DFT results

Q: What does DFT-LDA give for ZrCoP [F-43m, No. 216]?
A: The c44 is 84.06 GPa, the Poisson's ratio (Voigt–Reuss–Hill average) is 0.291, the v_L (polycrystal) is 6.781 km s⁻¹, the shear sound speed (polycrystalline) is 3.682 km s⁻¹ and the Debye characteristic temperature from elastic data is 500.2 K.

Task: estimate the PW91 result for zinc blende ZnTe.
Answer: m_h* (harmonic average over directions) 0.179 m_e
In the lab, it shows a hole mass of 0.6 m_e (300 K).